We ran r2SCAN meta-GGA on the (100) facet of Ag<sub>2</sub>SrGeTe<sub>4</sub> (I222) and found that its surface energy is 0.27 J/m2.

We ran r2SCAN meta-GGA on CdMg<sub>2</sub>SeS<sub>2</sub> (Cmc2<sub>1</sub>) and found that its volume is 24.6 Å³/atom.

We ran r2SCAN meta-GGA on the (111) facet of PbCs<sub>2</sub>O<sub>3</sub> (Cmcm) and found that its surface energy is 0.39 J/m2.

When BiInO3 (Pna21) is calculated with r2SCAN meta-GGA, the theoretical least direct gap is 3.58 eV.

When the (331) facet of HgRb<sub>2</sub>AsI<sub>6</sub> (Fm-3m) is calculated with r²SCAN+rVV10, the surface energy is 0.20 J/m2.

We ran r2SCAN meta-GGA on ZrY<sub>8</sub>N<sub>6</sub> (R-3) and found that its volume is 17.9 Å³/atom.

When HgSnAs2 (I-42d) is calculated with HSE06 with spin-orbit coupling, the inversion energy by HSE06 (negative if inverted) is -0.77 eV.

Experiment gives InS (Pnnm) a formation enthalpy of -33.6 kcal/mol (298 K, combustion calorimetry). When orthorhombic InS (Pnnm) is calculated with r²SCAN+rVV10, the formation energy is -0.71 eV/atom.

When Sn<sub>2</sub>CuCoSc<sub>2</sub> (Pmc2<sub>1</sub>) is calculated with DFT (PBEsol), the shear modulus is 41 GPa and the Young's modulus is 110 GPa.

When Ti<sub>3</sub>GeN (Cmcm) is calculated with r²SCAN with the coupling to phonons, the Sommerfeld coefficient γ in r2SCAN, with any correction for spin-orbit coupling is 7.14 mJ/(mol K²).

We ran r2SCAN meta-GGA on CdTbCsSe<sub>3</sub> (Cmcm) and found that its formation energy is -1.62 eV/atom.

We ran r²SCAN, harmonic on CaScO<sub>4</sub>B (Pnma) and found that its lowest optical phonon at Γ (negative if imaginary) by r2SCAN is 85 cm⁻¹, its highest phonon at Γ without the LO shift by r2SCAN is 1363 cm⁻¹, its lowest phonon among the waves that double the cell (negative if imaginary) by r2SCAN is 52 cm⁻¹, its most imaginary phonon (negative, or 0 if there is none) by r2SCAN is 0 cm⁻¹, its top of the phonon spectrum by r2SCAN is 1373 cm⁻¹ and its mean phonon frequency by r2SCAN is 469 cm⁻¹.